Task: estimate the EAM (force field) result for W5Co (Cmmm) (-2.25% uniaxial strain along [100]).
Answer: volume 15.3 Å³/atom

Task: estimate the optB88-vdW+U result for ScPt2Zn2 (P4/mmm).
Answer: volume 17.1 Å³/atom